Computed values

[r²SCAN] tetragonal Pb4SnS3Se2 [No. 139], (110) plane strained biaxially by +2.4%: cell volume per atom = 28.6 Å³ per atom